formula, symmetry, system, method, remark, result, measured
Rb2Ag2SeTe, P-6m2, -, PBEsol, -, frequency of the lowest Γ-point optical mode (negative values denote imaginary frequencies) 38.04 cm⁻¹, -
Ge4SeTe3, #123, -, PBEsol, -, frequency of the lowest Γ-point optical mode (negative values denote imaginary frequencies) -99.97 cm⁻¹, -
LaAuSe2, C2/m, "-3% biaxial strain in the (001) plane, other dimensions held", PBEsol, doubtful, mean high-frequency relative permittivity 9.765; static refractive index n(0) averaged over directions 3.125, -
rock-salt ScN, Fm-3m, +1.5% uniaxial strain along [111], HSE06, -, calculated lowest direct bandgap 1.956 eV; E_strained − E_unstrained 3.468 meV atom⁻¹; axial stress under uniaxial loading (tensile positive) 6.573 GPa, "unstrained ScN (rock-salt, Fm-3m): smallest direct gap = 2.1 eV"